Calculations on a full inhibitor layer of benzenethiol (bound by PhSH → C6H5S* + ½ H2) on clean Mo(110) (1.54 nm² cell, 2.0 molecules per nm²) with r2SCAN+rVV10 yield a mean length of the S-Mo bonds to the surface of 2.56 Å, a mean length of the C-Mo bonds to the surface of 2.45 Å, a mean Bader charge of a molecule's largest adsorbed fragment of -1.63 e and a change in the cell's dipole moment from the uninhibited surface (positive if its positive end points outward) of 0.86 e Å. Calculations on the reaction Si3H8 → SiH2(SiH3)* + SiH3* (opening one of the surface's Si-Si bonds) on H-terminated Si(110) (one H per top-layer Si atom) (1.25 nm² cell, gas at 10 Pa) with transition-state theory on rev-vdW-DF2//r2SCAN+rVV10 (remark: this method missed its lab check on sticking probabilities; with estimated vibrations) yield a log10 of the net rate per site in s⁻¹, ignoring competing reactions (150 °C) of -31.0, a log10 of the net rate per site in s⁻¹, ignoring competing reactions (250 °C) of -25.2, a log10 of the net rate per site in s⁻¹, ignoring competing reactions (350 °C) of -21.2 and a log10 of the net rate per site in s⁻¹, ignoring competing reactions (450 °C) of -18.8.